Computed values

| Compound | Space group | Case | Method | Remark | Defect formation energy [eV] |
|---|---|---|---|---|---|
| Zr2TaMoC4 | P1, No. 1 | neutral Ta antisite on the Mo site, 32-site supercell, all Δμ = 0 relative to the elemental phases | r2SCAN+SOC | doubtful: it includes the strain energy of another functional's geometry | -1.80 |